| Crystal | Symmetry | System | experiment | Method | Result |
|---|---|---|---|---|---|
| Ba2 Na1 O12 Sr1 Ta2 Ti2 | P-4m2 | - | - | r2SCAN meta-GGA | mass per unit volume 6.75 g/cm³; crystal binding energy relative to isolated atoms 6.56 eV/atom; electronic density of states at the Fermi level N(EF) 0.202 per eV per atom |
| VAg4Au4 | I4/mmm | - | - | r2SCAN meta-GGA | mass per unit volume 13.58 g/cm³; decomposition energy (negative if stable) 68 meV atom⁻¹; crystal binding energy relative to isolated atoms 3.35 eV/atom; electronic density of states at the Fermi level N(EF) 0.49 per eV per atom |
| I4 O1 W1 | I4/m | - | - | r2SCAN meta-GGA | mass per unit volume 5.96 g/cm³; decomposition energy (negative if stable) 1 meV atom⁻¹; crystal binding energy relative to isolated atoms 3.28 eV/atom |
| Ca2 Se1 Sn2 Te3 | P21/m | - | - | r2SCAN+rVV10 | mass per unit volume 5.29 g/cm³; decomposition energy (negative if stable) 47 meV atom⁻¹; crystal binding energy relative to isolated atoms 3.86 eV/atom |
| B1 Mo1 Se1 | P-3m1 | - | - | r2SCAN meta-GGA | mass per unit volume 6.91 g/cm³; crystal binding energy relative to isolated atoms 5.26 eV/atom; electronic density of states at the Fermi level N(EF) 0.345 per eV per atom |
| germanium disulfide | C2/c | - | GeS2 (orthorhombic, Fdd2): density = 2.94 g/cm³ (287 K) | optB86b-vdW | mass per unit volume 3.07 g/cm³; decomposition energy (negative if stable) 18 meV atom⁻¹ |
| Hf6 O1 Sn2 | Fm-3m | - | - | r2SCAN meta-GGA | mass per unit volume 12.62 g/cm³; decomposition energy (negative if stable) 170 meV atom⁻¹; crystal binding energy relative to isolated atoms 6.02 eV/atom; electronic density of states at the Fermi level N(EF) 1.04 per eV per atom |
| Al1 In1 P2 | Pmn21 | - | - | r2SCAN+rVV10 | mass per unit volume 3.71 g/cm³; decomposition energy (negative if stable) 10 meV atom⁻¹; crystal binding energy relative to isolated atoms 3.90 eV/atom |
| BiHgSe | P-3m1 | - | - | r2SCAN+rVV10 | mass per unit volume 8.37 g/cm³; decomposition energy (negative if stable) 182 meV atom⁻¹; crystal binding energy relative to isolated atoms 2.06 eV/atom; electronic density of states at the Fermi level N(EF) 0.09 per eV per atom |
| As1 Cu2 O4 | P-1 | - | - | r2SCAN+U | mass per unit volume 5.00 g/cm³; decomposition energy (negative if stable) 27 meV atom⁻¹ |
| F6 N1 O1 Ru1 Sc1 | Aea2 | - | - | optB86b-vdW | mass per unit volume 3.47 g/cm³; decomposition energy (negative if stable) 45 meV atom⁻¹ |
| F6 Mo1 Nb1 O2 | C2 | - | - | r2SCAN+U+rVV10 | mass per unit volume 4.40 g/cm³; decomposition energy (negative if stable) 60 meV atom⁻¹ |
| tungsten disilicide | Fddd | treated as non-magnetic | WSi2 (tetragonal, I4/mmm): density = 9.87 g/cm³ (theoretical density) | r2SCAN meta-GGA | mass per unit volume 9.95 g/cm³; crystal binding energy relative to isolated atoms 5.95 eV/atom; electronic density of states at the Fermi level N(EF) 0.232 per eV per atom |
| V6CoGa | P-4m2 | - | - | r2SCAN meta-GGA | mass per unit volume 7.03 g/cm³; decomposition energy (negative if stable) 24 meV atom⁻¹; crystal binding energy relative to isolated atoms 4.64 eV/atom; electronic density of states at the Fermi level N(EF) 0.86 per eV per atom |
| chromium vanadate | P2/c | - | - | r2SCAN+U | mass per unit volume 4.81 g/cm³ |
| Bi5 Ca1 | P-3m1 | - | - | r2SCAN meta-GGA | mass per unit volume 9.69 g/cm³; decomposition energy (negative if stable) 171 meV atom⁻¹; crystal binding energy relative to isolated atoms 2.39 eV/atom; electronic density of states at the Fermi level N(EF) 0.56 per eV per atom |